First-principles data

Sn3S2Se4 (R3) / DFT (PBE) / average electron effective mass 0.30 m0
GaVC2 (P63mc, No. 186) / DFT-LDA / average electron effective mass 0.65 m0
Sn2ZrTiO6 (R3m, No. 160) / r²SCAN+rVV10 (remark: doubtful) / average electron effective mass 1.49 m0
Pb2LaPO6 (Fm-3m, No. 225) / RPBE / average electron effective mass 0.33 m0